Computed values

Sc₂FeC₂ (C2/m); r2SCAN meta-GGA; crystal density: 4.22 g/cm³; E_hull (compound itself excluded from the hull): 32 meV/atom; cohesive energy (E_coh): 6.04 eV atom⁻¹; density of states at the Fermi level: 0.35 per eV per atom
Th2Pt2Au (P4/mbm); r2SCAN meta-GGA; crystal density: 15.00 g/cm³; E_hull (compound itself excluded from the hull): -3 meV/atom; cohesive energy (E_coh): 6.48 eV atom⁻¹; density of states at the Fermi level: 0.69 per eV per atom